Density, by material and method

### YCrO3 (Pnma)
| source | value | notes |
|---|---|---|
| measured | 5.746 g/cm³ | perovskite, from unit-cell volume |
| measured | 5780 kg/m³, or 5.78 g/cm³ | - |
| HSE | 5.78 g/cm³ | calculated |
| r²SCAN | 5.75 g/cm³ | calculated |
| GGA-PBE | 5.66 g/cm³ | calculated |

### Ba7Ga4As9 (Pmmn)
| source | value | notes |
|---|---|---|
| measured | 5.4 g/cm³ | orthorhombic, single crystal, calculated from X-ray cell |
| r2SCAN+rVV10 | 5.42 g/cm³ | calculated |

### ZnPtF6 (R-3)
| source | value | notes |
|---|---|---|
| measured | 6.31 g/cm³ | LiSbF6 type, powder |
| GGA-PBEsol | 6.304 g/cm³ | calculated |
| r²SCAN | 6.32 g/cm³ | calculated |
| HSE | 5.96 g/cm³ | calculated |

### tetragonal leucite (KAlSi2O6)
| source | value | notes |
|---|---|---|
| measured | 2.49 g/cm³ | leucite |
| r2SCAN+rVV10 | 2.52 g/cm³ | calculated |